| formula | symmetry | functional | magnetic moment [μ_B/atom] |
|---|---|---|---|
| intermetallic Mn3Al5 | P4/mmm | r2SCAN+SOC | 0.89 |